tetragonal CaCdSe$_2$ [P4/mmm, no. 123]
functional: PBEsol
density of states within about 0.2 eV of the Fermi level: 0.161 states/eV per atom
mean Fermi velocity: 3.429 10⁵ m/s
shear modulus (Hill average): 30.27 GPa
Young's modulus (Hill average): 77.68 GPa
elastic constant C11: 100.3 GPa
elastic constant C12: 47.16 GPa

tetragonal LaPdMnGe$_2$ [I$\bar{4}$m2, no. 119], at 5 GPa
functional: PBEsol
lowest optical phonon at the zone centre (negative if imaginary): 83.25 cm⁻¹

rhombohedral CdSnSSe [R$\bar{3}$m, no. 166]
functional: r2SCAN
volume: 23.8 Å³/atom

cubic Ti$_2$WCu [Fm$\bar{3}$m, no. 225]
functional: HSE06
formation energy: 0.07 eV/atom

rhombohedral Hf$_3$ZrN$_3$ [R3m, no. 160]
functional: OFR2
remark: doubtful: it includes the strain energy of another functional's geometry
formation energy: -1.71 eV/atom

CsRbNaAlH6 [F-43m], -1% biaxial strain in the (001) plane
functional: r2SCAN
lowest optical phonon at the zone centre (negative if imaginary): 86.19 cm⁻¹
mean electronic relative permittivity: 3.296
long-wavelength refractive index (mean over directions): 1.816
birefringence (extraordinary less ordinary index): 0.005

tetragonal Ni$_2$As [P4/nmm, no. 129], on the lattice of Cu2As
functional: LDA
theoretical band gap: 0.00 eV

ZrPd3 [Pm-3m], on the lattice of TiPd3
functional: LDA
density of states within about 0.2 eV of the Fermi level: 0.299 states/eV per atom
mean Fermi velocity: 3.060 10⁵ m/s

trigonal Mg$_2$Ir$_3$Sb [P$\bar{3}$m1, no. 164]
functional: optPBE-vdW
formation energy: -0.32 eV/atom

SrLaNi4 [F-43m]
functional: PBEsol
bulk modulus: 103 GPa

rhombohedral Ge$_7$Si [R3m, no. 160]
functional: GFN1-xTB (tight binding)
remark: without LO-TO splitting
highest zone-center phonon: 314 cm-1

monoclinic CdHgVO$_4$ [Cm, no. 8]
functional: PET-OMat-S (machine-learned potential)
bulk modulus: 94 GPa